Calculated properties

## VWRhPt (space group Pmmm, no. 47)
DFT (PBEsol) results
remark: without LO-TO splitting
top zone-centre optical mode: 244 cm⁻¹

## Rh2ZnGe (space group P4/mmm, no. 123)
HSE06 hybrid DFT results
remark: without LO-TO splitting
top zone-centre optical mode: 239 cm⁻¹

## BaSr2Pb3S6 (space group C2/m, no. 12), on the lattice of BaCa2Pb3S6
DFT (PBEsol) results
remark: without LO-TO splitting
top zone-centre optical mode: 255 cm⁻¹

## AuSbAs (space group P3m1, no. 156)
rev-vdW-DF2 results
remark: without LO-TO splitting
top zone-centre optical mode: 131 cm⁻¹

## Cd2Au3Si (space group R-3m, no. 166)
SevenNet-0 (machine-learned potential) results
remark: doubtful: it relaxed to a cell whose proportions differ from the given one's by over 8%; without LO-TO splitting
top zone-centre optical mode: 294 cm⁻¹

## ordered Mg0.75Cd0.25Te (space group P-43m, no. 215), -1% uniaxial strain along [111]
r2SCAN meta-GGA results
remark: without LO-TO splitting
top zone-centre optical mode: 272 cm⁻¹

## NbAu2 (space group P6/mmm, no. 191)
r2SCAN meta-GGA results
remark: without LO-TO splitting
top zone-centre optical mode: 170 cm⁻¹

## Lu2Zr2Ag (space group I4/mmm, no. 139), on the lattice of Sc2Zr2Ag
SevenNet-0 (machine-learned potential) results
remark: without LO-TO splitting
top zone-centre optical mode: 150 cm⁻¹

## MgSc2Se (space group R-3m, no. 166)
DFT (PBEsol) results
remark: without LO-TO splitting
top zone-centre optical mode: 278 cm⁻¹

## GeRu2O6 (space group P-31m, no. 162)
GAM results
remark: without LO-TO splitting
top zone-centre optical mode: 672 cm⁻¹

## Ca2NiPtGa (space group Imm2, no. 44), at 6 GPa
DFT (PBEsol) results
remark: without LO-TO splitting
top zone-centre optical mode: 258 cm⁻¹

## ordered Hf0.25Zr0.25Ti0.5S2 (space group P3m1, no. 156)
rVV10 results
remark: without LO-TO splitting
top zone-centre optical mode: 354 cm⁻¹

## KBiTe2 (space group R3m, no. 160)
DFT (PBEsol) results
remark: without LO-TO splitting
top zone-centre optical mode: 132 cm⁻¹

## HgZn2S2Te (space group P3m1)
PET-MAD-S 1.6 (machine-learned potential) results
remark: without LO-TO splitting
top zone-centre optical mode: 324 cm⁻¹

## VFe3Se4 (space group P-43m, no. 215)
r2SCAN meta-GGA results
remark: doubtful; without LO-TO splitting
top zone-centre optical mode: 294 cm⁻¹

## HfOHI (space group R-3m, no. 166)
MACE-MPA-0+D3(BJ) (machine-learned potential) results
remark: without LO-TO splitting
top zone-centre optical mode: 1097 cm⁻¹